With r2SCAN meta-GGA, we obtain for an O vacancy with added 2 F near the interface of amorphous Al2O3 on amorphous InGaZn4O7 (6.4 Å into the amorphous InGaZn4O7 from interface 1) (remark: one site in one model; a lower structure may be missing; not checked against measurements) a defect passivation energy, F₂ molecule reference, mid-gap Fermi level of amorphous InGaZn₄O₇ (negative = energy released) of -6.79 eV and an E_pass for passivation with 2 HF molecules and H₂ evolution, negative if exothermic, EF = midgap of amorphous InGaZn₄O₇ of -1.15 eV.

Calculations on an O vacancy with added F near the interface of amorphous HfO2 on amorphous InGaZn4O7 (5.4 Å into the amorphous HfO2 from interface 1) with HSE06 hybrid DFT (remark: one site in one model; the defect moves or rebonds away from this site; a lower structure may be missing; not checked against measurements) yield a defect passivation energy, F₂ molecule reference, mid-gap Fermi level of amorphous InGaZn₄O₇ (negative = energy released) of -1.92 eV and a reaction energy of passivation by HF with release of 1/2 H₂, Fermi level at midgap of amorphous InGaZn₄O₇ (negative = exothermic) of 0.98 eV.

Calculations on near-interfacial V_O defect containing 2 added F atoms, a-SiO₂ on a-InGaZnO₄ (0.3 Å from interface 1 on the amorphous SiO₂ side) with HISS (remark: one site in one model; a nearby site is lower; a lower state of another sort isn't counted; not checked against measurements) yield a defect passivation energy, F₂ molecule reference, mid-gap Fermi level of amorphous InGaZnO₄ (negative = energy released) of -5.66 eV and an E_pass for passivation with 2 HF molecules and H₂ evolution, negative if exothermic, EF = midgap of amorphous InGaZnO₄ of 0.42 eV.

With r2SCAN meta-GGA, we obtain for a Si dangling bond (backed by two Si and one O) with added F near the interface of HfO2/nitrided SiO2 on Si(001) (0.4 Å into the Si from interface 4, the lower (001) face of Si against SiO2) (remark: one site in one model; the site was built around H, so may be tight; a lower structure may be missing; not checked against measurements) a ΔE_pass (molecular F₂ reference, EF at Si midgap, negative if exothermic) of -5.47 eV and a passivation energy with HF, releasing 1/2 H₂ (negative if exothermic, Fermi level at Si midgap) of -2.65 eV.

Calculations on a Si dangling bond (backed by three C) with added F near the interface of SiO2 on 4H-SiC(11-20) (0.8 Å into the 4H-SiC from interface 2) with HISS (remark: one site in one model; the site was built around H, so may be tight; a lower structure may be missing; not checked against measurements) yield a passivation reaction energy referenced to F₂ molecules, with the Fermi level at midgap of 4H-SiC (negative = exothermic) of -5.23 eV and a passivation reaction energy (negative if exothermic) from HF, releasing 1/2 H2 (Fermi level at mid-gap of 4H-SiC) of -2.19 eV.

Calculations on near-interfacial V_O defect containing 2 added F atoms, a-Al₂O₃ on a-InGaZnO₄ (1.2 Å from interface 1 on the amorphous Al₂O₃ side) with HSE06 hybrid DFT (remark: one site in one model; includes a wider rearrangement of the stack; a lower structure may be missing; not checked against measurements) yield a defect passivation energy, F₂ molecule reference, mid-gap Fermi level of amorphous InGaZnO₄ (negative = energy released) of -4.00 eV and an E_pass for passivation with 2 HF molecules and H₂ evolution, negative if exothermic, EF = midgap of amorphous InGaZnO₄ of 1.81 eV.

Calculations on near-interfacial V_O defect containing 2 added F atoms, a-HfO₂ on a-InGa₃Zn₂O₈ (2.0 Å from interface 1 on the amorphous HfO₂ side) with r2SCAN meta-GGA (remark: one site in one model; includes a wider rearrangement of the stack; a lower structure may be missing; not checked against measurements) yield a defect passivation energy, F₂ molecule reference, mid-gap Fermi level of amorphous InGa₃Zn₂O₈ (negative = energy released) of -4.39 eV and an E_pass for passivation with 2 HF molecules and H₂ evolution, negative if exothermic, EF = midgap of amorphous InGa₃Zn₂O₈ of 1.25 eV.

Calculations on an O vacancy with added F near the interface of amorphous HfO2 on amorphous In3GaZn2O8 (5.1 Å into the amorphous HfO2 from interface 1) with r2SCAN meta-GGA (remark: one site in one model; the defect moves or rebonds away from this site; a lower structure may be missing; not checked against measurements) yield a defect passivation energy, F₂ molecule reference, mid-gap Fermi level of amorphous In₃GaZn₂O₈ (negative = energy released) of -4.03 eV and a reaction energy of passivation by HF with release of 1/2 H₂, Fermi level at midgap of amorphous In₃GaZn₂O₈ (negative = exothermic) of -1.21 eV.

Calculations on a Si dangling bond (backed by three Si, a centre of the Pb family) with added F near the interface of SiO2 on Si(110) (0.8 Å into the Si from interface 2) with HSE06 hybrid DFT (remark: one site in one model; the site was built around H, so may be tight; a lower structure may be missing; not checked against measurements) yield a ΔE_pass (molecular F₂ reference, EF at Si midgap, negative if exothermic) of -4.57 eV and a passivation energy with HF, releasing 1/2 H₂ (negative if exothermic, Fermi level at Si midgap) of -1.66 eV.

With r2SCAN meta-GGA, we obtain for an O vacancy with added 2 F near the interface of amorphous Al2O3 on bixbyite In2O3(001) (0.0 Å into the bixbyite In2O3 from interface 1) (remark: one site in one model; not checked against measurements) an energy change on passivation, with atoms drawn from or returned to molecular F₂ and the Fermi energy at the bandgap center of bixbyite-phase In₂O₃ (negative if energy is released) of -7.74 eV and a passivation reaction energy (negative if exothermic) from 2 HF, releasing H2 (Fermi level at mid-gap of bixbyite In2O3) of -2.11 eV.

With r2SCAN meta-GGA, we obtain for an O vacancy with added 2 F near the interface of amorphous Al2O3 on amorphous In3GaZn2O8 (2.6 Å into the amorphous In3GaZn2O8 from interface 1) (remark: one site in one model; the defect moves or rebonds away from this site; a lower structure may be missing; not checked against measurements) a defect passivation energy, F₂ molecule reference, mid-gap Fermi level of amorphous In₃GaZn₂O₈ (negative = energy released) of -6.72 eV and an E_pass for passivation with 2 HF molecules and H₂ evolution, negative if exothermic, EF = midgap of amorphous In₃GaZn₂O₈ of -1.08 eV.

Calculations on an O vacancy with added F near the interface of amorphous HfO2 on amorphous In2O3 (5.4 Å into the amorphous HfO2 from interface 1) with HISS (remark: one site in one model; a nearby site is lower; a lower state of another sort isn't counted; a lower structure may be missing; not checked against measurements) yield a defect passivation energy, F₂ molecule reference, mid-gap Fermi level of amorphous In₂O₃ (negative = energy released) of -4.12 eV and a reaction energy of passivation by HF with release of 1/2 H₂, Fermi level at midgap of amorphous In₂O₃ (negative = exothermic) of -1.08 eV.

With HISS, we obtain for an O vacancy with added F near the interface of HfO2/SiO2 on Si0.75Ge0.25(001) strained to Si (0.1 Å into the amorphous SiO2 from interface 1, the upper (001) face of Si0.75Ge0.25 against SiO2) (remark: one site in one model; not checked against measurements) a passivation reaction energy Er (products minus reactants) using F₂ molecules as the reference, with the Fermi level halfway between the Si₀.₇₅Ge₀.₂₅ band edges of -3.55 eV and a passivation reaction energy (negative if exothermic) from HF, releasing 1/2 H2 (Fermi level at mid-gap of Si0.75Ge0.25) of -0.51 eV.

With r2SCAN meta-GGA, we obtain for an O vacancy with added 2 F near the interface of HfO2 on Si(001) (0.3 Å into the amorphous HfO2 from interface 1, the upper (001) face of Si against HfO2) (remark: one site in one model; the defect moves or rebonds away from this site; a nearby site is lower; not checked against measurements) a ΔE_pass (molecular F₂ reference, EF at Si midgap, negative if exothermic) of -8.77 eV and a passivation reaction energy (negative if exothermic) from 2 HF, releasing H2 (Fermi level at mid-gap of Si) of -3.13 eV.

With HISS, we obtain for an O vacancy with added 2 F near the interface of amorphous HfO2 on amorphous SiO2 (1.2 Å into the amorphous HfO2 from interface 1) (remark: one site in one model; a nearby site is lower; a lower state of another sort isn't counted; a lower structure may be missing; includes a wider rearrangement of the stack; not checked against measurements) a defect passivation energy, F₂ molecule reference, mid-gap Fermi level of amorphous HfO₂ (negative = energy released) of -8.52 eV and an E_pass for passivation with 2 HF molecules and H₂ evolution, negative if exothermic, EF = midgap of amorphous HfO₂ of -2.44 eV.

With r2SCAN meta-GGA, we obtain for an O vacancy with added 2 F near the interface of amorphous Al2O3 on β-Ga2O3(-201) (1.1 Å from interface 1 on the amorphous Al₂O₃ side) (remark: one site in one model; a lower structure may be missing; not checked against measurements) a passivation reaction energy (negative if exothermic) exchanging atoms with F2 molecules (Fermi level at mid-gap of β-Ga2O3) of -7.63 eV and a passivation reaction energy (negative if exothermic) from 2 HF, releasing H2 (Fermi level at mid-gap of β-Ga2O3) of -1.99 eV.